DFT results

fragmentation of a free AlS molecule into the Al⁻ anion and atomic sulfur upon electron capture
functional: PBE0-D3(BJ)//ωB97X-D3(BJ)
remark: not checked against measurements
minimum energy thermochemically required for the reaction at 0 K: 3.69 eV

the gas-phase dissociative ionization e⁻ + NiCl2(PH3) → NiCl2⁺ + PH3 + 2 e⁻
functional: r2SCAN-D4//ωB97X-D3(BJ)
remark: not checked against measurements; a ground state's spin is unsure
minimum energy thermochemically required for the reaction at 0 K: 12.23 eV

inelastic electron–GeH2Br collision yielding the anion Br⁻ and a GeH2⁺ cation made of loosely bound fragments in the gas phase
functional: ωB97M-V//ωB97X-D3(BJ)
remark: not checked against measurements
minimum energy thermochemically required for the reaction at 0 K: 7.84 eV

gas-phase DEA reaction H2CN + e⁻ → HCN + H⁻, parent molecule: methaniminyl radical
functional: PBE0-D3(BJ)//ωB97X-D3(BJ)
remark: not checked against measurements
minimum energy thermochemically required for the reaction at 0 K: 0.73 eV

the gas-phase dissociative electron attachment e⁻ + InCl(NMe3) → In(NMe3) + Cl⁻
functional: CCSD(T)//ωB97X-D3(BJ)
remark: not checked against measurements
minimum energy thermochemically required for the reaction at 0 K: 1.06 eV

gas-phase dissociative electron attachment e⁻ + HfCp2H → HfCp2 + H⁻
functional: B2GP-PLYP-D3(BJ)//ωB97X-D3(BJ)
remark: not checked against measurements; a ground state's spin is unsure
minimum energy thermochemically required for the reaction at 0 K: 2.82 eV

gas-phase dissociative ionization e⁻ + Rh(MeCp)(CO)2 → Rh(CO)2 + MeCp⁺ + 2 e⁻
functional: r2SCAN-D4//ωB97X-D3(BJ)
remark: not checked against measurements; a ground state's spin is unsure
minimum energy thermochemically required for the reaction at 0 K: 11.52 eV

gas-phase dissociative ionization e⁻ + Rh(C4H6) → Rh + 1,3-C4H6⁺ + 2 e⁻, ligand: butadiene
functional: r2SCAN-D4//ωB97X-D3(BJ)
remark: not checked against measurements; a ground state's spin is unsure; an atom's spin-orbit lowering may be too small
minimum energy thermochemically required for the reaction at 0 K: 10.86 eV

gas-phase ion-pair formation e⁻ + AlMe(OH) → AlMe⁺ + OH⁻ + e⁻
functional: PBE0-D3(BJ)//ωB97X-D3(BJ)
remark: not checked against measurements
minimum energy thermochemically required for the reaction at 0 K: 10.04 eV

the gas-phase dissociative electron attachment e⁻ + ReO(NH2) → Re(NH2)⁻ + O
functional: B2GP-PLYP-D3(BJ)//ωB97X-D3(BJ)
remark: not checked against measurements; a structure keeps a stray imaginary mode
minimum energy thermochemically required for the reaction at 0 K: 6.33 eV

polar dissociation of an isolated TiCl(NH2)3 molecule to TiCl(NH2)2⁺ and NH2⁻ by electron impact
functional: B2GP-PLYP-D3(BJ)//ωB97X-D3(BJ)
remark: not checked against measurements
minimum energy thermochemically required for the reaction at 0 K: 10.09 eV

the gas-phase dissociative ionization e⁻ + TaF4(NH2) → TaF3(NH2)⁺ + F + 2 e⁻
functional: B2GP-PLYP-D3(BJ)//ωB97X-D3(BJ)
remark: not checked against measurements
minimum energy thermochemically required for the reaction at 0 K: 13.01 eV

the gas-phase dissociative ionization e⁻ + NHtBu → tBu + NH⁺ + 2 e⁻, parent molecule: tert-butylaminyl radical
functional: ωB97M-V//ωB97X-D3(BJ)
remark: not checked against measurements; a ground state's spin is unsure
minimum energy thermochemically required for the reaction at 0 K: 16.74 eV

gas-phase dissociative electron attachment e⁻ + SiH(OMe)3 → SiH(OMe)2⁻ + OCH3
functional: ωB97M-V//ωB97X-D3(BJ)
remark: not checked against measurements
minimum energy thermochemically required for the reaction at 0 K: 3.84 eV

gas-phase dissociative ionization e⁻ + AlCp → Al + Cp⁺ + 2 e⁻
functional: B2GP-PLYP-D3(BJ)//ωB97X-D3(BJ)
remark: not checked against measurements
minimum energy thermochemically required for the reaction at 0 K: 12.19 eV

gas-phase ion-pair formation e⁻ + RuCp(SiH3)(CO)2 → Ru(SiH3)(CO)2⁺ (rearranged) + Cp⁻ + e⁻
functional: r2SCAN-D4//ωB97X-D3(BJ)
remark: not checked against measurements
minimum energy thermochemically required for the reaction at 0 K: 9.95 eV